Computed values

[r2SCAN] Ni2Al3 (space group P-3m1), Sc impurity, rich limits set by the pure elements or spontaneous vacancies, ignoring other compounds (remark: this method missed its lab check; may not be converged with the cell's size; this route is in doubt): Q (V_Ni mechanism, equilibrium, Ni-rich, from the most stable site) = 6.74 eV, Q (V_Ni mechanism, equilibrium, Al-rich, from the most stable site) = 2.48 eV